Q: What does r2SCAN+rVV10 give for HfZrNbTe6 in P3m1 (-0.8% biaxial strain in the (0001) plane)?
A: The volume is 29 Å³/atom.

Q: What does CAM-B3LYP give for tetragonal MgBaTe2 in P4/mmm?
A: The computed band gap is 2.6 eV.